Simulation summary

According to r²SCAN+rVV10, (Ca, Zr) co-doped layered hexagonal AlN with 8.33% Ca and 8.33% Zr on the cation sites, layers held flat (lattice-matched in plane to wurtzite (0001), biaxially strained by +2%, one SQS supercell (Al40Ca4Zr4N48)) has a mean Bader charge of Al of 2.51 e, a mean Bader charge of Ca of 1.37 e, a mean Bader charge of Zr of 2.31 e and a mean Bader charge of N of -2.40 e.
At the rev-vdW-DF2 level, subsurface H interstitial in N-terminated ε-TaN(10-11) (areal hydrogen concentration 1.2 nm⁻², lowest-energy configuration with the atom 2.15–4.3 Å below the surface) (remark: this method missed its lab check on pure metals) shows an absorption energy (H taken from gaseous ½ H2, negative if exothermic) of 0.55 eV and an energy relative to H on the surface of 1.50 eV.
According to PBEsol on r²SCAN geometries, Rh on Si's site in ZrSi2 (Cmcm) (the lowest of the inequivalent sites, rich limits set by the pure elements or spontaneous vacancies, ignoring other compounds) (remark: not checked against measurements) has a solution energy (Zr-rich, Rh from bulk Rh) of -1.39 eV and a solution energy (Si-rich, Rh from bulk Rh) of -0.25 eV.
According to r²SCAN, the Σ3 (55-1)/(117)[1-10] asymmetric tilt grain boundary in fcc Cu (pulled along its normal at 0 K with the lateral lattice held, 53-site bicrystal 2.5 Å across at its narrowest with boundaries 13 Å apart, 450 eV cutoff, strain counted from the clean bicrystal's length, tension positive) has a normal stress (at 0% strain) of 0.0 GPa, a normal stress (at 3% strain) of 5.2 GPa, a normal stress (at 6% strain) of 9.2 GPa, a normal stress (at 9% strain) of 12.7 GPa, a normal stress (at 12% strain) of 13.7 GPa and a normal stress (at 13.5% strain) of 14.8 GPa.
According to HSE06 on r²SCAN+rVV10 geometries, a bilayer of ZrSSe (Se-Zr-S from the bottom) on ZrS2 in AbC AcB stacking (sites lettered from the bottom, anions in capitals, strained to a common lattice) (remark: not checked against measurements) has a valence band maximum relative to the vacuum above (at Γ) of -6.368 eV, a share of the valence band maximum on layer 1 from the bottom of 0.00 %, a share of the valence band maximum on layer 2 from the bottom of 100 %, a conduction band minimum relative to the vacuum above (at M) of -5.002 eV, a share of the conduction band minimum on layer 1 from the bottom of 1 % and a share of the conduction band minimum on layer 2 from the bottom of 99 %.
According to r²SCAN+rVV10//rev-vdW-DF2, Al(CH2CHCH2)Cl2 adspecies on the Al termination of NiAl(100) (remark: the same calculation in rev-vdW-DF2 missed its lab check on binding energies) has a harmonic free energy of adsorption at 10 Pa (200 °C) of -2.09 eV, a harmonic free energy of adsorption at 10 Pa (300 °C) of -1.77 eV and a harmonic free energy of adsorption at 10 Pa (400 °C) of -1.46 eV.
According to HSE06 ΔSCF on r²SCAN geometries, a lithium–fluorine defect pair (Li_Mg–F_O) in magnesium monoxide (MgO) (charge 0, atom: F with 5 Mg at 2.12 to 2.19 Å and 1 Li at 2.34 Å, part of the defect) (remark: such values missed their lab check, which had only other elements) has a core-level F 1s binding-energy shift (relative to F on O's site at charge +1) of -0.68 eV.
At the r²SCAN level, Mo on Ga's site in β-Ga2O3 (C2/m) (tetrahedral Ga site, charge +1, 2 unpaired electrons) shows a displacement of Mo from the lattice site of 0.23 Å.
At the r²SCAN+rVV10 level, O3 on OH/H-terminated GaN(10-10), one OH per top Ga and one H per top N (undissociated, 1.01 molecules/nm²) shows a shortest hydrogen bond (N-H···O, from the surface's H to the acceptor) of 2.22 Å and a largest change in O-O bond length on adsorption of 0.010 Å.
At the harmonic transition-state theory on optB88-vdW//rev-vdW-DF2 level, CH3NCH2CH(CH3)O(ads) → CH3CHCH2NCH3(ads) + O(ads) on Al/Cu-terminated θ-CuAl2(101) (remark: the same calculation in rev-vdW-DF2 missed its lab check on barriers) shows a log10 of the forward rate constant in s⁻¹ (200 °C) of 5.2, a log10 of the forward rate constant in s⁻¹ (300 °C) of 6.7 and a log10 of the forward rate constant in s⁻¹ (400 °C) of 7.7.
According to r²SCAN+rVV10, a gain peak (mostly the O-H stretch of OH bonded to Hf and Zn) in the infrared difference spectrum (after less before, reacting groups only, field normal to the surface, 20 cm-1 line width) of the step Hf-O-H* + ZnEt2 → Hf-O-ZnEt* + C2H6 (earlier: HfCl4 binds at O-H and loses Cl as HCl, then H2O replaces the grafted group's Cl with OH, releasing HCl (three times)) on α-cristobalite SiO2(101) with 4.9 single silanols per nm² (1.6 nm² cell) (remark: such values missed their lab check in r2SCAN+rVV10; the product may have lower forms) has a harmonic wavenumber of 3857 cm-1.
According to RPBE on rescaled r²SCAN geometries, I trapped at a vacancy of Rh in RhAl (Pm-3m) (remark: not checked against measurements; the small cell strains the interstitial, raising its energy) has a log10 of the vacancies per host atom needed to trap half of the I (100 °C) of -77.6, a log10 of the vacancies per host atom needed to trap half of the I (400 °C) of -42.9 and a log10 of the vacancies per host atom needed to trap half of the I (800 °C) of -26.9.
At the r²SCAN level, a hydrogen–silicon defect pair (H_i–Si_Y) in C-type yttrium sesquioxide (charge +2, on the Y site with 6 O at 2.25 to 2.33 Å, atom: Y with 6 O at 2.22 to 2.45 Å and 1 H at 2.33 Å, 2.3 Å from the defect) shows a Bader charge of Y (ground state) of 2.20 e and a change in the Bader charge of Y (from the perfect crystal) of 0.00 e.
At the rev-vdW-DF2 level, adsorbed CH3 on Ru(0001) bearing 1.3 preadsorbed 2,3-dimethylbutadiene (dmbd) molecules per nm² (1.59 nm² cell, dmbd: 2,3-dimethylbutadiene) shows a shortest bond from adsorbate C to surface Ru of 2.27 Å and a C-H bond length within the adsorbate of 1.13 Å.
At the r²SCAN level, a Zn atom (neighbours O at 1.90, 1.92 and 2.04 Å; H at 1.76 Å; nearest metal In at 3.03 Å; 1.71 Å from the defect) at an O vacancy holding one H (charge +1; as H on metal; the missing O was bonded to 2 In and 2 Zn; nearest metals Zn at 1.7 Å, Zn at 1.8 Å, In at 2.5 Å, In at 2.7 Å and Zn at 3.6 Å) in non-crystalline In–Ga–Zn oxide with [In]:[Ga]:[Zn] = 3:1:1 (remark: such values missed their lab check; a learned potential made the glass) shows a quadrupole coupling C_Q of ⁶⁷Zn of -22.6 MHz and a field-gradient asymmetry η of 0.78.
At the rev-vdW-DF2 level, the band of the C-C stretch of CH3 bonded to C (mixed with the C-C stretch of CH2 bonded to C and Si; one mode per cell) at the reacting site after the step Si-H* + Si(nPr)Cl3 → Si-Si(nPr)Cl2* + HCl on H–Si(100)(2×1) with one Si–H bond per dimer atom (cell area 1.2 nm²) (remark: not checked against measurements; the product may have lower forms) shows an infrared intensity (per cell, field normal to the surface) of 0.1 km/mol.
At the RPBE level, interstitial C at the coincidence interface of Al3Sc(111) with N-terminated wurtzite AlN(000-1) (one solute atom per 1.16 nm², matched at 4:13 surface cells, rotated by 13.9°, AlN strained by 3.2% and 3.2%) (remark: not checked against measurements; an idealized interface, with no sites tried inside the AlN) shows a segregation energy from an interstitial site in bulk Al3Sc (negative if bound) (most stable site) of -1.08 eV.
According to RPBE//r²SCAN+rVV10, the etch reaction ZrF4(s) + 3 Htfac(g) → ZrF(tfac)3(g) + 3 HF(g) (tfac = trifluoroacetylacetonate) of bulk ZrF4 (C2/c) (remark: only r2SCAN+rVV10 has a lab check's verdict) has an overall reaction energy per atom removed of 1.40 eV.
According to harmonic transition-state theory on optB88-vdW//rev-vdW-DF2, the reaction SiI* + H* → HI* + Si* on Si-terminated TaSi2(10-12) precovered with 7.9 Si per nm² (surface cell area 1.53 nm²) (remark: the same calculation in rev-vdW-DF2 missed its lab check on clean surfaces' barriers) has a log10 of the backward rate constant in s⁻¹ (300 °C, per site at unit coverages) of 12.8.
According to LDA on r²SCAN+rVV10 geometries, a short-circuited TiN(111)/ZrO2(001)/TiN(111) capacitor with a polar Pca2_1 film and Ti-terminated electrodes (8 cation planes thick, rock-salt TiN strained to fit the film, abrupt single-domain model, polarization counted from cubic fluorite, with 1/2 O added and 1/2 H added for each outermost cation at its top interface) (remark: not checked against measurements; a band edge is near the Fermi level in r2SCAN+rVV10, so carriers may spill into the film; electrons in the film probably pin an interface's barrier; such voltages were far off in lab checks, mostly with the wrong sign) has a built-in voltage (top electron barrier minus bottom, at zero displacement field) of 0.19 V.
According to r²SCAN, an O atom (bonded to 3 In and 1 Ga; 2.56 Å from the defect) at interstitial H (charge -1; as H on metal; nearest metals In at 1.8 Å, In at 1.9 Å, In at 2.9 Å, In at 3.2 Å and In at 3.3 Å) in a-InGaO (In:Ga = 3:1) (remark: such values missed their lab check; a learned potential made the glass; usually not the lowest form at this charge) has a quadrupole coupling C_Q of ¹⁷O of 2.77 MHz and a field-gradient asymmetry η of 0.47.
At the HSE06-D3(BJ)//r²SCAN+rVV10 level, the reaction Ga(OCH3)2* + F* + CH3OH(g) → Ga(OCH3)3* + HF(g) at the added Ga atom (originally bonded to 6 F) on GaF3(01-12) surface with one added formula unit of GaF3 (2.01 nm² surface cell) (remark: not checked against measurements) shows a reaction energy of the ligand's uptake of -0.13 eV.
At the B3LYP-D4/C-PCM level, the second transition state (TS2) on the pathway in which NH2O⁻ attacks Si(OH)3-GeH3 (a cluster representing SiGe) in water and breaks its Si–Ge bond (3 further explicit waters, etchant at 1 mol/L, associative path; at this point: Si-Ge breaks) shows a Si-Ge distance (bond to the leaving group) of 3.029 Å and a magnitude of the imaginary frequency of 110 cm-1.
According to HSE06, platinum on the zinc site (Pt_Zn) in ordered Mg0.5Zn0.5Se (P-4m2) (alloy with an ordered atomic arrangement) has a distance from the Pt atom to its nearest neighbour, Se (charge +1) of 2.45 Å, a displacement of the Pt atom from the lattice site (charge +1) of 0.01 Å, a distance from the Pt atom to its nearest neighbour, Se (charge 0) of 2.46 Å, a displacement of the Pt atom from the lattice site (charge 0) of 0.34 Å, a distance from the Pt atom to its nearest neighbour, Se (charge -1) of 2.42 Å and a displacement of the Pt atom from the lattice site (charge -1) of 0.91 Å.
At the PBEsol on rescaled r²SCAN geometries level, interstitial iodine (I_i) in molybdenum (Mo) (Im-3m) (p(I2) = 1 bar, compound formation neglected) (remark: not checked against measurements; the small cell strains the interstitial, raising its energy) shows a log10 of the solubility in I atoms per host atom (100 °C) of -143.8, a log10 of the solubility in I atoms per host atom (400 °C) of -81.6 and a log10 of the solubility in I atoms per host atom (800 °C) of -52.7.
According to DD-r²SCAN + one-dimensional multiphonon theory with HSE06 coupling, Hg on Ti's site in tetragonal SrTiO3 (I4/mcm) (net spin 0 μB at charge +2 and 1 μB at charge +1) (remark: one charge is never the lowest (negative U); depends on the cell's size; may include a distortion of the host itself; other routes probably dominate; such values missed their lab check badly, and real capture can be far faster) has a direct multiphonon capture cross-section at 300 K (hole capture at charge +1) of 7.1e-18 cm².
At the HSE06-D3(BJ)//r²SCAN+rVV10 level, the etch step *ZnCl + HCl(g) → *ZnCl-Cl + H (on 1 S) (HCl splitting its H-Cl bond; once the site has reacted with 1 HCl) on bare cubic zinc-blende ZnS(110) (1.22 nm² surface cell) (remark: not checked against measurements) shows an adsorption energy before reaction (negative if bound) of -0.68 eV and a reaction energy (from the separated reactants to the product) of -0.31 eV.
According to rev-vdW-DF2, the elementary step CH3CCHC* + * → CH2CCHC* + H* on Ni2Al3(10-11) with Al termination (remark: this method missed its lab check) has an activation barrier from the adsorbed reactant of 1.05 eV.
At the r²SCAN + Landauer transport level, C at the Σ5 (001) twist grain boundary in fcc Ir (interstitial, 2.71 solute atoms per nm²) (remark: this method missed its lab check on pure metals' clean boundaries; may not be converged) shows a specific resistance added to the clean boundary's of -0.018 fΩ m², a specific resistance of 0.586 fΩ m², a mean electron reflection probability of 54.3 % and a Landauer conductance per area of 0.9262 ×10¹⁵ S/m².
According to r²SCAN+rVV10, a short-circuited TiN(111)/Al0.67Sc0.33N(0001)/TiN(111) capacitor with a wurtzite film and Ti-terminated electrodes (8 cation planes thick, ordered alloy with zigzag chains of the rarer cation, rock-salt TiN strained to fit the film, single domain, with 1/3 F added for each outermost cation at its top interface, polarized away from the top interface, at the interface that the polarization points away from) (remark: not checked against measurements; the electrode is strained by up to 5.6%; an interface reacted; the film reconstructed here) has an areal density of contacts from the film's Al to the electrode's Ti of 21.7 per nm², a shortest length of contacts from the film's Al to the electrode's Ti of 2.80 Å, a mean length of contacts from the film's Al to the electrode's Ti of 2.98 Å, an areal density of contacts from the film's Sc to the electrode's Ti of 10.9 per nm², a shortest length of contacts from the film's Sc to the electrode's Ti of 3.21 Å and a mean length of contacts from the film's Sc to the electrode's Ti of 3.23 Å.
According to harmonic transition-state theory on r²SCAN+rVV10//rev-vdW-DF2, the reaction H2* → 2 H* on Co/Si-terminated CoSi(100) precovered with 13.7 Si per nm² (surface cell area 1.17 nm²) (remark: the same calculation in rev-vdW-DF2 missed its lab check on clean surfaces' barriers; the slab's lower magnetic state isn't used) has a log10 of the forward rate constant in s⁻¹ (200 °C) of 4.1, a log10 of the forward rate constant in s⁻¹ (300 °C) of 5.0, a log10 of the forward rate constant in s⁻¹ (400 °C) of 5.6, a log10 of the backward rate constant in s⁻¹ (300 °C, per site at unit coverages) of -0.3 and a log10 of the reaction probability per collision from the gas (300 °C) of -6.4.
According to PBEsol on HSE06 geometries, ruthenium on the titanium site (Ru_Ti) in rutile (titanium(IV) oxide) (charge +2, spin 1, about C2 symmetry, nucleus: Ti with 6 O at 1.83 to 2.12 Å, 3.04 Å from the atom with the most spin, mean of 2 alike) has a net spin on the atom (in its Voronoi cell) of 0.014 electrons.